DFT results

We ran r2SCAN+rVV10 on amorphous HfO2-Ta2O5-SiO2 (37.1 mol% SiO2 and 19.8 mol% Ta2O5, balance HfO2) (remark: a learned potential made the glass) and found that its 300 K min. thermal conductivity (Cahill-Pohl) is 0.81 W/m-K, its high-temperature amorphous limit of thermal conductivity (Cahill–Pohl) is 0.88 W/m-K, its longitudinal sound velocity v_l is 4.27 km s⁻¹ and its transverse sound velocity is 2.36 km s⁻¹.
We ran r2SCAN+rVV10 on amorphous Te64As21Si15 (remark: a learned potential made the glass; its conductivities tend to be high) and found that its 300 K min. thermal conductivity (Cahill-Pohl) is 0.23 W/m-K, its high-temperature amorphous limit of thermal conductivity (Cahill–Pohl) is 0.24 W/m-K, its longitudinal sound velocity v_l is 2.16 km s⁻¹ and its transverse sound velocity is 1.17 km s⁻¹.
We ran r2SCAN+rVV10 on amorphous Si59C30H11 at 2.535 g/cm³ (remark: a learned potential made the glass) and found that its 300 K min. thermal conductivity (Cahill-Pohl) is 1.4 W/m-K, its high-temperature amorphous limit of thermal conductivity (Cahill–Pohl) is 1.9 W/m-K, its longitudinal sound velocity v_l is 8.63 km s⁻¹ and its transverse sound velocity is 5.22 km s⁻¹.
We ran r2SCAN+rVV10 on amorphous Ge40Te43S17 (remark: a learned potential made the glass; its conductivities tend to be high) and found that its 300 K min. thermal conductivity (Cahill-Pohl) is 0.30 W/m-K, its high-temperature amorphous limit of thermal conductivity (Cahill–Pohl) is 0.30 W/m-K, its longitudinal sound velocity v_l is 2.51 km s⁻¹ and its transverse sound velocity is 1.38 km s⁻¹.
When amorphous La2O3-Al2O3-ZrO2 (18.9 mol% Al2O3 and 11.3 mol% ZrO2, balance La2O3) is calculated with r2SCAN+rVV10 (remark: a learned potential made the glass), the 300 K min. thermal conductivity (Cahill-Pohl) is 0.77 W/m-K, the high-temperature amorphous limit of thermal conductivity (Cahill–Pohl) is 0.84 W/m-K, the longitudinal sound velocity v_l is 4.72 km s⁻¹ and the transverse sound velocity is 2.33 km s⁻¹.
We ran r2SCAN+rVV10 on amorphous Ta59Sr18Zr18Si5 oxide (remark: a learned potential made the glass) and found that its 300 K min. thermal conductivity (Cahill-Pohl) is 0.76 W/m-K, its high-temperature amorphous limit of thermal conductivity (Cahill–Pohl) is 0.82 W/m-K, its longitudinal sound velocity v_l is 4.12 km s⁻¹ and its transverse sound velocity is 2.24 km s⁻¹.
We ran r2SCAN+rVV10 on amorphous Si0.69Zr0.18Al0.13O0.63N0.87 (remark: a learned potential made the glass) and found that its 300 K min. thermal conductivity (Cahill-Pohl) is 1.4 W/m-K, its high-temperature amorphous limit of thermal conductivity (Cahill–Pohl) is 1.8 W/m-K, its longitudinal sound velocity v_l is 7.91 km s⁻¹ and its transverse sound velocity is 4.40 km s⁻¹.
We ran r2SCAN+rVV10 on amorphous HfO2-TiO2-La2O3 (20.7 mol% TiO2 and 8.7 mol% La2O3, balance HfO2) (remark: a learned potential made the glass) and found that its 300 K min. thermal conductivity (Cahill-Pohl) is 0.89 W/m-K, its high-temperature amorphous limit of thermal conductivity (Cahill–Pohl) is 0.98 W/m-K, its longitudinal sound velocity v_l is 4.75 km s⁻¹ and its transverse sound velocity is 2.47 km s⁻¹.
When amorphous Se39S33Ge28 is calculated with r2SCAN+rVV10 (remark: a learned potential made the glass; its conductivities tend to be high), the 300 K min. thermal conductivity (Cahill-Pohl) is 0.26 W/m-K, the high-temperature amorphous limit of thermal conductivity (Cahill–Pohl) is 0.27 W/m-K, the longitudinal sound velocity v_l is 2.21 km s⁻¹ and the transverse sound velocity is 1.21 km s⁻¹.
When amorphous Sn0.47Zn0.4In0.13O1.535 is calculated with r2SCAN+rVV10 (remark: a learned potential made the glass), the 300 K min. thermal conductivity (Cahill-Pohl) is 0.94 W/m-K, the high-temperature amorphous limit of thermal conductivity (Cahill–Pohl) is 1.1 W/m-K, the longitudinal sound velocity v_l is 5.12 km s⁻¹ and the transverse sound velocity is 2.58 km s⁻¹.
We ran r2SCAN+rVV10 on amorphous Te57Ge37Ga6 (remark: a learned potential made the glass; its conductivities tend to be high) and found that its 300 K min. thermal conductivity (Cahill-Pohl) is 0.29 W/m-K, its high-temperature amorphous limit of thermal conductivity (Cahill–Pohl) is 0.29 W/m-K, its longitudinal sound velocity v_l is 2.50 km s⁻¹ and its transverse sound velocity is 1.37 km s⁻¹.
When amorphous Ti42Bi33Nb25 oxide is calculated with r2SCAN+rVV10 (remark: a learned potential made the glass), the 300 K min. thermal conductivity (Cahill-Pohl) is 0.80 W/m-K, the high-temperature amorphous limit of thermal conductivity (Cahill–Pohl) is 0.87 W/m-K, the longitudinal sound velocity v_l is 4.38 km s⁻¹ and the transverse sound velocity is 2.26 km s⁻¹.
We ran r2SCAN+rVV10 on amorphous Sn0.4Zn0.36In0.24O1.52 (remark: a learned potential made the glass) and found that its 300 K min. thermal conductivity (Cahill-Pohl) is 0.93 W/m-K, its high-temperature amorphous limit of thermal conductivity (Cahill–Pohl) is 1.0 W/m-K, its longitudinal sound velocity v_l is 4.96 km s⁻¹ and its transverse sound velocity is 2.59 km s⁻¹.
We ran r2SCAN+rVV10 on amorphous Ta2O5-SiO2 (37.4 mol% SiO2, balance Ta2O5) (remark: a learned potential made the glass) and found that its 300 K min. thermal conductivity (Cahill-Pohl) is 0.76 W/m-K, its high-temperature amorphous limit of thermal conductivity (Cahill–Pohl) is 0.82 W/m-K, its longitudinal sound velocity v_l is 4.02 km s⁻¹ and its transverse sound velocity is 2.29 km s⁻¹.
We ran r2SCAN+rVV10 on amorphous Ti52La48 oxide (remark: a learned potential made the glass) and found that its 300 K min. thermal conductivity (Cahill-Pohl) is 0.88 W/m-K, its high-temperature amorphous limit of thermal conductivity (Cahill–Pohl) is 0.98 W/m-K, its longitudinal sound velocity v_l is 5.14 km s⁻¹ and its transverse sound velocity is 2.51 km s⁻¹.
When amorphous Ge50S25Se25 is calculated with r2SCAN+rVV10 (remark: a learned potential made the glass; its conductivities tend to be high), the 300 K min. thermal conductivity (Cahill-Pohl) is 0.42 W/m-K, the high-temperature amorphous limit of thermal conductivity (Cahill–Pohl) is 0.43 W/m-K, the longitudinal sound velocity v_l is 3.12 km s⁻¹ and the transverse sound velocity is 1.76 km s⁻¹.
When amorphous Lu2O3/SiO2-doped Al2O3 (11.4 mol% Lu2O3 and 9.5 mol% SiO2) is calculated with r2SCAN+rVV10 (remark: a learned potential made the glass), the 300 K min. thermal conductivity (Cahill-Pohl) is 1.3 W/m-K, the high-temperature amorphous limit of thermal conductivity (Cahill–Pohl) is 1.6 W/m-K, the longitudinal sound velocity v_l is 6.72 km s⁻¹ and the transverse sound velocity is 3.75 km s⁻¹.
When amorphous Ge32Sn14S54 is calculated with r2SCAN+rVV10 (remark: a learned potential made the glass; its conductivities tend to be high), the 300 K min. thermal conductivity (Cahill-Pohl) is 0.41 W/m-K, the high-temperature amorphous limit of thermal conductivity (Cahill–Pohl) is 0.42 W/m-K, the longitudinal sound velocity v_l is 3.06 km s⁻¹ and the transverse sound velocity is 1.69 km s⁻¹.
When amorphous La59Ti41 oxide is calculated with r2SCAN+rVV10 (remark: a learned potential made the glass), the 300 K min. thermal conductivity (Cahill-Pohl) is 0.84 W/m-K, the high-temperature amorphous limit of thermal conductivity (Cahill–Pohl) is 0.92 W/m-K, the longitudinal sound velocity v_l is 4.84 km s⁻¹ and the transverse sound velocity is 2.49 km s⁻¹.
When amorphous La2O3-HfO2-Al2O3 (29.5 mol% La2O3 and 22 mol% Al2O3, balance HfO2) is calculated with r2SCAN+rVV10 (remark: a learned potential made the glass), the 300 K min. thermal conductivity (Cahill-Pohl) is 0.86 W/m-K, the high-temperature amorphous limit of thermal conductivity (Cahill–Pohl) is 0.94 W/m-K, the longitudinal sound velocity v_l is 4.76 km s⁻¹ and the transverse sound velocity is 2.51 km s⁻¹.
We ran r2SCAN+rVV10 on amorphous La2O3-HfO2-Al2O3 (45 mol% HfO2 and 9.3 mol% Al2O3, balance La2O3) (remark: a learned potential made the glass) and found that its 300 K min. thermal conductivity (Cahill-Pohl) is 0.78 W/m-K, its high-temperature amorphous limit of thermal conductivity (Cahill–Pohl) is 0.85 W/m-K, its longitudinal sound velocity v_l is 4.61 km s⁻¹ and its transverse sound velocity is 2.37 km s⁻¹.
We ran r2SCAN+rVV10 on amorphous B0.46C0.15N0.1H0.29 (1.851 g/cm3) (remark: a learned potential made the glass) and found that its 300 K min. thermal conductivity (Cahill-Pohl) is 1.8 W/m-K, its high-temperature amorphous limit of thermal conductivity (Cahill–Pohl) is 3.0 W/m-K, its longitudinal sound velocity v_l is 9.61 km s⁻¹ and its transverse sound velocity is 5.55 km s⁻¹.
When amorphous SiO2-SrO-ZrO2-Al2O3 (22.7 mol% SrO, 15.5 mol% ZrO2 and 3.1 mol% Al2O3, balance SiO2) is calculated with r2SCAN+rVV10 (remark: a learned potential made the glass), the 300 K min. thermal conductivity (Cahill-Pohl) is 0.90 W/m-K, the high-temperature amorphous limit of thermal conductivity (Cahill–Pohl) is 1.0 W/m-K, the longitudinal sound velocity v_l is 5.03 km s⁻¹ and the transverse sound velocity is 2.78 km s⁻¹.
When amorphous (PbO)0.228(Bi2O3)0.058(Al2O3)0.13(SiO2)0.585 is calculated with r2SCAN+rVV10 (remark: a learned potential made the glass), the 300 K min. thermal conductivity (Cahill-Pohl) is 0.75 W/m-K, the high-temperature amorphous limit of thermal conductivity (Cahill–Pohl) is 0.81 W/m-K, the longitudinal sound velocity v_l is 4.09 km s⁻¹ and the transverse sound velocity is 2.34 km s⁻¹.